Simulation summary

monoclinic hafnia in P2₁/c, interstitial Ti atom (Tiᵢ), charge +3, spin 1/2, about C1 symmetry, nucleus: Hf with 7 O at 2.02 to 2.27 Å and 1 Ti at 2.69 Å, 2.69 Å from the atom with the most spin by PBEsol on HSE06 geometries => spin density integrated over the atom's Voronoi cell 0.055 electrons
4H-silicon carbide, carbon–silicon divacancy (v_C–v_Si), 4H polytype, charge -1, spin 1/2, on the quasi-cubic site of C and the quasi-cubic site of Si, about Cs symmetry, nucleus: Si with 4 C at 1.82 to 1.90 Å, 1.82 Å from the atom with the most spin, mean of 2 alike by DFT-HSE06 => spin density integrated over the atom's Voronoi cell 0.007 electrons, s contribution to the site's PAW-sphere spin magnetisation -0.004 electrons, p-orbital spin population in the atom's PAW sphere -0.007 electrons, d-projected spin magnetization within the atom's PAW sphere 0.011 electrons
β-Si3N4 in P63/m, interstitial Ti, charge +2, spin 1, about S6 symmetry, nucleus: Si with 4 N at 1.72 to 1.78 Å, 3.47 Å from the atom with the most spin, mean of 6 alike by PBEsol on HSE06 geometries => spin density integrated over the atom's Voronoi cell 0.004 electrons
silicon, substitutional Cd impurity (Cd_Si), charge -1, spin 1/2, about Cs symmetry, nucleus: Si with 4 Si at 2.34 to 2.36 Å, 6.12 Å from the atom with the most spin by DFT-HSE06 (remark: sensitive to the k-mesh) => spin density integrated over the atom's Voronoi cell 0.020 electrons, s contribution to the site's PAW-sphere spin magnetisation 0.001 electrons, p-orbital spin population in the atom's PAW sphere 0.008 electrons, d-projected spin magnetization within the atom's PAW sphere 0.001 electrons
low quartz (silicon dioxide), C–vacancy complex (C_Si–v_O), charge -1, spin 1/2, about C1 symmetry, nucleus: Si with 5 O at 1.64 to 1.88 Å, 2.79 Å from the atom with the most spin by r2SCAN on HSE06 geometries => spin density integrated over the atom's Voronoi cell 0.018 electrons